Calculated properties

## monoclinic V₂MnPd₆ (C2/m)
vdW-DF-C09 results
remark: doubtful
near-Fermi-level density of states (DOS, window half-width ≈ 0.2 eV): 0.971 states/eV per atom
near-EF spin polarization: -24.55 %
largest on-site spin moment: 3.571 Bohr magnetons